[LAK on r²SCAN geometries] In-Ga-O in the amorphous phase (In:Ga at. ratio 1:2), Ga atom (bonded to 5 O; 3.50 Å from the defect) at an O vacancy holding one H (charge +1; as H on metal; the missing O was bonded to 2 In and 2 Ga; nearest metals Ga at 1.9 Å, In at 2.1 Å, In at 2.3 Å, Ga at 2.5 Å and Ga at 3.7 Å) (remark: such values missed their lab check; a learned potential made the glass; the structure isn't a minimum in HSE06): quadrupole coupling C_Q of ⁷¹Ga = -16.3 MHz
[r²SCAN with semicore states] amorphous phase of In-Ga-Zn-O with 1:3:2 cation stoichiometry, Ga atom (bonded to 4 O at 1.83 to 1.89 Å), defect-free, quenched sample 6 (remark: such values missed their lab check; a learned potential made the glass; the sign means little, as η is near 1): quadrupole coupling C_Q of ⁷¹Ga = -15.4 MHz
[HSE06 on r²SCAN geometries] amorphous Ga-Zn oxide (Ga:Zn = 5:1), Ga atom (with a share of the trapped electrons; neighbours O at 1.90, 1.91, 2.13 and 2.14 Å; nearest metal Ga at 2.38 Å; 4.44 Å from the defect) at interstitial H (charge -1; as a hydroxyl; nearest metals Ga at 2.3 Å, Ga at 2.4 Å, Ga at 2.6 Å, Ga at 2.7 Å and Zn at 3.1 Å) (remark: such values missed their lab check; a learned potential made the glass; metals trap two of the electrons): quadrupole coupling C_Q of ⁷¹Ga = -32.3 MHz, field-gradient asymmetry η = 0.34
[HSE06 on r²SCAN geometries] Ga-Zn-O in the amorphous phase (Ga:Zn at. ratio 1:5), Ga atom (with a share of the trapped electrons; neighbours O at 1.87, 1.91 and 1.96 Å; nearest metal Zn at 2.48 Å; 4.16 Å from the defect) at interstitial H (charge -1; as a hydroxyl; nearest metals Zn at 2.4 Å, Zn at 2.5 Å, Zn at 2.5 Å, Zn at 2.6 Å and Ga at 2.8 Å) (remark: such values missed their lab check; a learned potential made the glass; metals trap two of the electrons, and in HSE06 such forms are almost never as stable as charge +1; includes a lasting rearrangement of the glass): quadrupole coupling C_Q of ⁷¹Ga = 21.6 MHz, field-gradient asymmetry η = 0.72
[r2SCAN] Ga-Zn-O in the amorphous phase (Ga:Zn at. ratio 2:1), Ga atom (bonded to 4 O; 3.67 Å from the defect) at interstitial H (charge -1; as H on metal; nearest metals Ga at 1.6 Å, Zn at 1.9 Å, Ga at 3.0 Å, Ga at 3.3 Å and Ga at 3.6 Å) (remark: such values missed their lab check; a learned potential made the glass; usually not the lowest form at this charge; includes a lasting rearrangement of the glass; the sign means little, as η is near 1): quadrupole coupling C_Q of ⁷¹Ga = 11.8 MHz, field-gradient asymmetry η = 0.95
[HSE06 on r²SCAN geometries] amorphous In-Ga oxide (In:Ga = 1:5), Ga atom (bonded to 5 O; 3.07 Å from the defect) at an O vacancy (charge 0; the missing O was bonded to 1 In and 2 Ga; nearest metals In at 1.8 Å, Ga at 1.8 Å, Ga at 3.0 Å, Ga at 3.1 Å and Ga at 3.5 Å) (remark: such values missed their lab check; a learned potential made the glass): quadrupole coupling C_Q of ⁷¹Ga = -23.2 MHz
[r2SCAN] amorphous InGaZnO4, Ga atom (bonded to 4 O; 3.27 Å from the defect) at an O vacancy with one H 2.2 Å away (charge -1; as H on metal; the missing O was bonded to 1 Ga and 2 Zn; the metals nearest to the vacant site are Zn at 1.6 Å, Ga at 1.7 Å, Zn at 1.7 Å, Zn at 2.7 Å and Zn at 3.3 Å) (remark: such values missed their lab check; a learned potential made the glass; it may ionize in a larger cell; metals trap two of the electrons, and in HSE06 such forms are almost never as stable as charge +1): quadrupole coupling C_Q of ⁷¹Ga = 15.7 MHz, field-gradient asymmetry η = 0.41
[r²SCAN with semicore states] Ga2O3 in the amorphous phase, Ga atom (bonded to 5 O at 1.86 to 2.08 Å), defect-free, quenched sample 7 (remark: such values missed their lab check; a learned potential made the glass): quadrupole coupling C_Q of ⁷¹Ga = -21.9 MHz
[HSE06 on r²SCAN geometries] amorphous phase of In-Ga-Zn-O with 2:3:1 cation stoichiometry, Ga atom (bonded to 5 O; 2.99 Å from the defect) at interstitial H (charge +1; as a hydroxyl; nearest metals Ga at 2.4 Å, Ga at 2.5 Å, In at 2.7 Å, Ga at 2.9 Å and Ga at 3.0 Å) (remark: such values missed their lab check; a learned potential made the glass): quadrupole coupling C_Q of ⁷¹Ga = 19.6 MHz
[LAK on r²SCAN geometries] amorphous In-Ga oxide (In:Ga = 1:1), Ga atom (bonded to 4 O at 1.84 to 1.94 Å), defect-free, quenched sample 7 (remark: such values missed their lab check; a learned potential made the glass; the sign means little, as η is near 1): quadrupole coupling C_Q of ⁷¹Ga = 22.3 MHz
[LAK on r²SCAN geometries] amorphous phase of In-Ga-Zn-O with 1:1:4 cation stoichiometry, Ga atom (bonded to 4 O; 2.56 Å from the defect) at interstitial H (charge -1; as a hydroxyl; nearest metals Ga at 2.4 Å, Ga at 2.6 Å, Ga at 2.6 Å, Zn at 2.7 Å and Zn at 2.8 Å) (remark: such values missed their lab check; a learned potential made the glass; it may ionize in a larger cell; metals trap two of the electrons, and in HSE06 such forms are almost never as stable as charge +1; includes a lasting rearrangement of the glass): quadrupole coupling C_Q of ⁷¹Ga = -10.5 MHz
[r²SCAN with semicore states] amorphous In-Ga-Zn oxide (In:Ga:Zn = 5:1:6), Ga atom (bonded to 4 O at 1.79 to 1.92 Å), defect-free, quenched sample 6 (remark: such values missed their lab check; a learned potential made the glass): quadrupole coupling C_Q of ⁷¹Ga = 20.5 MHz